*SiF₃ → *SiF₂ + *F over W(110) / r2SCAN+rVV10//rev-vdW-DF2 (remark: the same calculation in rev-vdW-DF2 missed its lab check) / activation barrier relative to the adsorbed reactant: 0.66 eV
elementary step SiHN(C(CH₃)(NCH₃))(CH₃)* → SiH* + Me-amd* on the (101̄5) surface of ruthenium, Me-amd: N,N'-dimethylacetamidinate / r2SCAN+rVV10//rev-vdW-DF2 (remark: the same calculation in rev-vdW-DF2 missed its lab check; a lower path, on which other bonds change too, may exist) / activation barrier relative to the adsorbed reactant: 1.01 eV
elementary step *CH₂CHC → *CHCHC + *H on tetragonal-phase MoSi₂(110) with mixed Mo/Si termination / r2SCAN+rVV10//rev-vdW-DF2 (remark: the same calculation in rev-vdW-DF2 missed its lab check) / activation barrier relative to the adsorbed reactant: 1.00 eV
reaction Al(CH2CHCH2)(N(CH3)2)2* → Al(N(CH3)2)2* + CH2CHCH2* on Al/Ir-terminated IrAl(110) / RPBE//rev-vdW-DF2 / activation barrier relative to the adsorbed reactant: 0.62 eV / TS energy vs. gas-phase reactant: -0.84 eV
dissociation step Mo(NH₂)Br(ad) → MoBr(ad) + NH₂(ad) on β-Mo₂N(001) with mixed Mo/N termination / optB88-vdW//rev-vdW-DF2 (remark: the same calculation in rev-vdW-DF2 missed its lab check; the program warned about an electronic state) / activation barrier relative to the adsorbed reactant: 1.15 eV
splitting of CH₂NH* into CH₂* + NH* on the mixed hafnium/nitrogen-terminated HfN(100) surface / RPBE//rev-vdW-DF2 (remark: the program warned about an electronic state) / activation barrier relative to the adsorbed reactant: 1.24 eV / TS energy vs. gas-phase reactant: -0.21 eV
the reaction HF* → F* + H* on Si-terminated PtSi(011) (axes b < a < c) / r2SCAN+rVV10//rev-vdW-DF2 (remark: the same calculation in rev-vdW-DF2 missed its lab check) / activation barrier relative to the adsorbed reactant: 0.22 eV / TS energy vs. gas-phase reactant: -0.04 eV
the reaction Ti(N(CH3)2)(NH2)(Cp)* → Ti(N(CH3)2)(Cp)* + NH2* on N/Ti-terminated TiN(100) / optB88-vdW//rev-vdW-DF2 (remark: the same calculation in rev-vdW-DF2 missed its lab check) / activation barrier relative to the adsorbed reactant: 1.36 eV